{"compound": "clean Ir(111)", "system": "ordered monolayer of the alkyne C6H10 (R-C≡CH → RCC* + ½ H2, R = butyl), 1-molecule cell, 3.93 molecules/nm²", "method": "r2SCAN+rVV10 on rev-vdW-DF2 geometries", "remark": "not checked against measurements", "bare-substrate work function [eV]": 5.63}
{"compound": "clean Cu(100)", "system": "ordered monolayer of the amine C6H7N (R-NH2 → RNH2*, R = phenyl), 2-molecule cell, 3.94 molecules/nm²", "method": "BEEF-vdW on rev-vdW-DF2 geometries", "remark": "not checked against measurements", "bare-substrate work function [eV]": 4.74}
{"compound": "clean RuAl(110) surface", "system": "ordered monolayer of the thiol C7H8S (R-SH → RS* + ½ H2, R = benzyl), 2-molecule cell, 3.19 molecules/nm²", "method": "rev-vdW-DF2", "remark": "not checked against measurements; r2SCAN+rVV10's magnetism here may be an artefact", "bare-substrate work function [eV]": 4.95}
{"compound": "clean Al(111)", "system": "ordered monolayer of the phosphonic acid C10H6F17O3P (R-PO(OH)2 → RPO3* + H2, R = 1H,1H,2H,2H-perfluorodecyl), 1-molecule cell, 2.42 molecules/nm²", "method": "BEEF-vdW on rev-vdW-DF2 geometries", "remark": "not checked against measurements", "bare-substrate work function [eV]": 4.27}